Computed values

Calculations on a defect pair of germanium replacing silicon and an oxygen monovacancy in α-quartz silica (P3221) (charge -1, spin 1/2, about C1 symmetry, nucleus: O with 2 Si at 1.60 to 1.64 Å, 3.71 Å from the atom with the most spin) with DD-PBE0 on HSE06 geometries (remark: a lower, rearranged state exists) yield a ¹⁷O isotropic hyperfine coupling constant of -64.7 MHz, a ¹⁷O anisotropic hfi parameter (A∥ − a)/2 of -9.43 MHz, a nuclear quadrupole coupling constant of ¹⁷O of -4.81 MHz and a Voronoi spin population of the atom of 0.061 electrons. With rev-vdW-DF2, we obtain for the Ru(10-15) slab with adsorbed Al(acac)(CH3) (acac: acetylacetonate) (remark: some starts fell apart, so it may be short-lived) a q_Bader(ads) of -0.07 e, a work-function difference between the surface with and without the adsorbate, one adsorbate per 1.35 nm² of -0.82 eV and an upper end of the adsorbate's harmonic vibrational spectrum of 3039 cm^-1. With HSE06 on r²SCAN+rVV10 geometries, we obtain for an O vacancy at the 180° domain wall on (010) in polar orthorhombic (Pca2₁) HfO2 (with the tetragonal pattern reversed and the polar layers in register, which is locally Pbca, charge +2, defect at (0.25, 0.25, 0.25) of the non-polar parent's cell, 4-fold O site, one defect per 53 Å² of wall, wall moving with oxygen staying in its cation tetrahedron) (remark: not checked against measurements) an intrinsic domain-wall motion barrier (no defect) for the same wall area of 1.934 eV. With DFT-r2SCAN, we obtain for an O atom (bonded to 4 In; 3.84 Å from the defect) at interstitial H (charge +1; as a hydroxyl; nearest metals In at 2.6 Å, Zn at 2.6 Å, In at 2.6 Å, Ga at 2.7 Å and Zn at 2.9 Å) in a-InGaZnO4 cooled at a rate of 3 × 10¹² K/s (remark: not checked against measurements; a learned potential made the glass; includes a lasting rearrangement of the glass; without the cell's charged background, about 0.2 eV higher per unit of positive charge; with the core hole its sign may differ) an O 1s binding energy shift in the initial-state approximation, relative to the O mean in the pristine film of 0.77 eV and an initial-state ΔBE(O 1s) vs. the same atom without the defect of -0.01 eV. With ωB97X-D3(BJ), we obtain for gaseous ScCl3(CO)⁻ (doublet, anion of: carbonyltrichloroscandium) a ∠(Cl–Sc–Cl)_max of 118 °. With r²SCAN-D4//ωB97X-D3(BJ), we obtain for the gas-phase EI fragmentation FeO(OH)2 + e⁻ → [Fe(OH)2]⁺ + O + 2e⁻ (remark: not checked against measurements; the double hybrid and the other functionals disagree) a 0 K thermochemical limit for the reaction of 12.51 eV. Calculations on nitrogen replacing oxygen in ordered Hf0.5Zr0.5O2 (Pc) (polar orthorhombic phase, Hf and Zr in alternate (001) planes, charge +3, on the O site with 2 Zr at 2.04 to 2.16 Å and 1 Hf at 2.13 Å) with DFT-r2SCAN (remark: such values missed their lab check, which had only other elements; the frozen core may make Hf's shifts 10 to 20% too large) yield a Hf 4f binding energy shift relative to defect-free bulk in the initial-state approximation (single atom 2.2 Å from the defect centre) of 0.28 eV and a Hf 4f binding energy shift relative to defect-free bulk in the initial-state approximation (single atom 3.5 Å from the defect centre) of 0.57 eV. With DFT (LDA), we obtain for La/Sc co-doped SrTiO3 perovskite (2 La replacing Sr and 2 Sc replacing Ti per 8 f.u.) (one quasi-random cell, stress-free, space group Cc, pseudocubic axes a ≤ b ≤ c, single domain at 0 K and fixed strain) (remark: the same calculation in r2SCAN+rVV10 missed its lab check; the field probably drives it into or near another form; the cell is polar, so this may be a frozen ferroelectric's response; its symmetry isn't settled; omits the quantum motion that keeps real SrTiO3 non-polar) a dielectric constant along c between fields of ±1 MV/cm of 178, an induced polarization at 1 MV/cm in the stiffer direction along the c axis of 6.36 μC/cm2, a stored energy per unit volume at 1 MV/cm applied along c in the stiffer sense of 2.88 J/cm³, a polarization change ΔP from 0 to 1 MV/cm along the softer of the ±c directions of 24.96 μC/cm2 and an energy stored per unit volume at 1 MV/cm with the field along c in the more easily polarised sense of 13.74 J/cm³. Calculations on Ge in place of one N atom in the top plane of the N-terminated ε-TaN(10-11) surface (Ge relaxes off the site) with BEEF-vdW on rescaled rev-vdW-DF2 geometries (remark: the same calculation in rev-vdW-DF2 missed its lab check on pure metals; metastable, as the impurity lies lower away from the site) yield a substitution energy (Ge taken from solid Ge, N returned to gaseous NH3 minus 3/2 H2) of 1.29 eV and an energy change on moving the impurity to this site from an equivalent site 4.8 Å below the surface of -4.90 eV. Calculations on the reaction Si-H* + SiH3Cl → Si-SiH3* + HCl on (110)-oriented silicon terminated with one hydrogen per topmost surface atom (1.25 nm² cell) with optB88-vdW//r²SCAN+rVV10 (remark: not checked against measurements) yield a reaction energy before product desorption, relative to the separated reactants of 0.48 eV, a reaction energy to the fully separated products, referenced to the separated reactants of 0.67 eV and a desorption energy E_des of the gas-phase product of 0.19 eV.